Computed values

Within TASK, interstitial O near the interface of SiO2 on 4H-SiC(11-20) (1.7 Å into the amorphous SiO2 from interface 1, bonded to 1 O + 1 Si at charge 0, bonded to 2 Si at charge -2) (remark: one site in one model; its rebonding leaves an atom further out short of a bond; its depth differs with its charge; the same calculation in HSE06 missed its lab check) is found to have a transition level above valence band of 4H-SiC (-1/-2) of 1.47 eV.